At the DFT (r2SCAN) level, an O atom (bonded to 1 In, 2 Ga and 1 Zn; 3.29 Å from the defect) at an O vacancy holding one H (charge -1; as H on metal; the missing O was bonded to 2 In and 1 Ga; nearest metals Ga at 2.1 Å, Ga at 2.3 Å, In at 2.6 Å, In at 2.8 Å and In at 3.5 Å) in non-crystalline InGaZnO$_{4}$ (remark: such values missed their lab check; a learned potential made the glass; it may ionize in a larger cell; metals trap two of the electrons, and in HSE06 such forms are almost never as stable as charge +1; the sign means little, as η is near 1) shows a C_Q (e²qQ/h) of ¹⁷O of 3.89 MHz and a quadrupolar asymmetry parameter η$_{Q}$ of 0.96.

According to DFT (r2SCAN), an O atom (bonded to 1 In and 3 Zn; 3.29 Å from the defect) at interstitial H (charge -1; as a hydroxyl; nearest metals Zn at 2.5 Å, Zn at 2.6 Å, In at 2.6 Å, In at 2.8 Å and Ga at 2.8 Å) in amorphous multicomponent oxide with In, Ga and Zn cations in a mole ratio of 2:1:1 (remark: such values missed their lab check; a learned potential made the glass; metals trap two of the electrons, and in HSE06 such forms are almost never as stable as charge +1; includes a lasting rearrangement of the glass) has a C_Q (e²qQ/h) of ¹⁷O of -2.20 MHz and a quadrupolar asymmetry parameter η$_{Q}$ of 0.39.

At the DFT (r2SCAN) level, an O atom (bonded to 1 In and 2 Ga; 3.38 Å from the defect) at an O vacancy (charge +2; the missing O was bonded to 1 Ga and 3 Zn; nearest metals Zn at 2.1 Å, Zn at 2.4 Å, Ga at 2.5 Å, Ga at 2.9 Å and Zn at 3.2 Å) in amorphous multicomponent oxide with In, Ga and Zn cations in a mole ratio of 1:3:6 (remark: such values missed their lab check; a learned potential made the glass; the structure isn't a minimum in HSE06; includes a lasting rearrangement of the glass) shows a C_Q (e²qQ/h) of ¹⁷O of 4.79 MHz and a quadrupolar asymmetry parameter η$_{Q}$ of 0.66.

According to LAK on r2SCAN geometries, an O atom (bonded to 1 In and 2 Ga; 3.21 Å from the defect) at interstitial H (charge -1; as a hydroxyl; nearest metals Zn at 2.4 Å, Zn at 2.5 Å, Ga at 2.5 Å, Zn at 2.8 Å and In at 3.1 Å) in amorphous multicomponent oxide with In, Ga and Zn cations in a mole ratio of 1:3:2 (remark: such values missed their lab check; a learned potential made the glass; metals trap two of the electrons, and in HSE06 such forms are almost never as stable as charge +1; includes a lasting rearrangement of the glass) has a C_Q (e²qQ/h) of ¹⁷O of 3.15 MHz.

According to HSE06 on r2SCAN geometries, an O atom (bonded to 1 In, 1 Ga and 2 Zn; 3.47 Å from the defect) at interstitial H (charge -1; as a hydroxyl; nearest metals Zn at 2.2 Å, Zn at 2.7 Å, In at 2.7 Å, Zn at 2.7 Å and Zn at 2.8 Å) in amorphous In-Ga-Zn oxide (In:Ga:Zn = 1:1:4) (remark: such values missed their lab check; a learned potential made the glass; it may ionize in a larger cell; metals trap two of the electrons, and in HSE06 such forms are almost never as stable as charge +1) has a C_Q (e²qQ/h) of ¹⁷O of 2.36 MHz.

According to LAK on r2SCAN geometries, an O atom (bonded to 1 In, 1 Ga and 2 Zn; 3.42 Å from the defect) at an O vacancy (charge +2; the missing O was bonded to 2 In and 2 Ga; nearest metals Ga at 2.3 Å, In at 2.3 Å, Ga at 2.6 Å, In at 2.6 Å and In at 3.4 Å) in amorphous multicomponent oxide with In, Ga and Zn cations in a mole ratio of 4:2:3 (remark: such values missed their lab check; a learned potential made the glass; the sign means little, as η is near 1) has a C_Q (e²qQ/h) of ¹⁷O of -2.03 MHz.

According to HSE06 on r2SCAN geometries, an O atom (bonded to 1 Ga and 3 Zn; 2.77 Å from the defect) at interstitial H (charge +1; as a hydroxyl; nearest metals Ga at 2.4 Å, Zn at 2.5 Å, Zn at 2.6 Å, Zn at 2.8 Å and Ga at 2.9 Å) in amorphous multicomponent oxide with In, Ga and Zn cations in a mole ratio of 1:1:2 (remark: such values missed their lab check; a learned potential made the glass) has a C_Q (e²qQ/h) of ¹⁷O of -3.24 MHz.

At the r2SCAN with semicore states level, an O atom (bonded to 3 In and 1 Ga at 2.09 to 2.30 Å) in amorphous In-Ga-Zn oxide (In:Ga:Zn = 4:1:1) (defect-free, quenched sample 1) (remark: such values missed their lab check; a learned potential made the glass; the sign means little, as η is near 1) shows a C_Q (e²qQ/h) of ¹⁷O of 3.48 MHz.

According to DFT (r2SCAN), an O atom (bonded to 1 In and 3 Zn; 3.37 Å from the defect) at an O vacancy (charge +2; the missing O was bonded to 1 In and 2 Ga; nearest metals Ga at 2.6 Å, In at 2.7 Å, Ga at 2.8 Å, Zn at 3.3 Å and Ga at 3.3 Å) in amorphous multicomponent oxide with In, Ga and Zn cations in a mole ratio of 2:1:2 (remark: such values missed their lab check; a learned potential made the glass) has a C_Q (e²qQ/h) of ¹⁷O of -3.77 MHz and a quadrupolar asymmetry parameter η$_{Q}$ of 0.55.

At the LAK on r2SCAN geometries level, an O atom (bonded to 2 In, 1 Ga and 1 Zn; 3.03 Å from the defect) at an O vacancy holding two H (charge +2; as one H on metal and a hydroxyl; the missing O was bonded to 3 In; nearest metals In at 2.0 Å, In at 2.3 Å, In at 2.6 Å, In at 2.9 Å and In at 3.3 Å) in amorphous In-Ga-Zn oxide (In:Ga:Zn = 5:1:6) (remark: such values missed their lab check; a learned potential made the glass) shows a C_Q (e²qQ/h) of ¹⁷O of -1.30 MHz.

According to r2SCAN with semicore states, an O atom (bonded to 3 Ga at 1.90 to 2.00 Å) in amorphous Ga-Zn-O with Ga:Zn = 2:1 (non-defective cell, melt-quench realization 1) (remark: such values missed their lab check; a learned potential made the glass) has a C_Q (e²qQ/h) of ¹⁷O of 6.81 MHz.

At the HSE06 on r2SCAN geometries level, an O atom (bonded to 2 In and 1 Ga; 2.86 Å from the defect) at interstitial H (charge -1; as H on metal; nearest metals In at 2.0 Å, In at 2.1 Å, In at 2.3 Å, Zn at 2.8 Å and Ga at 3.4 Å) in amorphous multicomponent oxide with In, Ga and Zn cations in a mole ratio of 5:1:3 (remark: such values missed their lab check; a learned potential made the glass; usually not the lowest form at this charge) shows a C_Q (e²qQ/h) of ¹⁷O of 5.60 MHz.

According to HSE06 on r2SCAN geometries, an O atom (bonded to 3 In and 1 Ga; 2.89 Å from the defect) at interstitial H (charge -1; as a hydroxyl; nearest metals Ga at 2.4 Å, In at 2.8 Å, In at 3.0 Å, In at 3.1 Å and In at 3.1 Å) in amorphous multicomponent oxide with In, Ga and Zn cations in a mole ratio of 10:1:1 (remark: such values missed their lab check; a learned potential made the glass; metals trap two of the electrons, and in HSE06 such forms are almost never as stable as charge +1; includes a lasting rearrangement of the glass) has a C_Q (e²qQ/h) of ¹⁷O of -2.86 MHz.

According to DFT (r2SCAN), an O atom (bonded to 1 In and 2 Ga; 2.85 Å from the defect) at an O vacancy holding one H (charge +1; as H on metal; the missing O was bonded to 2 In, 1 Ga and 1 Zn; nearest metals Ga at 1.9 Å, In at 2.4 Å, In at 2.5 Å, Zn at 2.6 Å and In at 3.4 Å) in amorphous multicomponent oxide with In, Ga and Zn cations in a mole ratio of 3:1:1 (remark: such values missed their lab check; a learned potential made the glass) has a C_Q (e²qQ/h) of ¹⁷O of 5.21 MHz and a quadrupolar asymmetry parameter η$_{Q}$ of 0.43.

According to r2SCAN with semicore states, an O atom (bonded to 4 Zn at 1.98 to 2.10 Å) in amorphous In-Zn oxide (In:Zn = 1:3) (defect-free, quenched sample 2) (remark: such values missed their lab check; a learned potential made the glass) has a C_Q (e²qQ/h) of ¹⁷O of 5.16 MHz.

According to DFT (r2SCAN), an O atom (bonded to 3 In; 2.47 Å from the defect) at interstitial H (charge -1; as H on metal; nearest metals In at 2.0 Å, In at 2.0 Å, In at 2.6 Å, In at 2.8 Å and In at 3.4 Å) in non-crystalline In$_{2}$O$_{3}$ (remark: such values missed their lab check; a learned potential made the glass; usually not the lowest form at this charge) has a C_Q (e²qQ/h) of ¹⁷O of 3.64 MHz and a quadrupolar asymmetry parameter η$_{Q}$ of 0.88.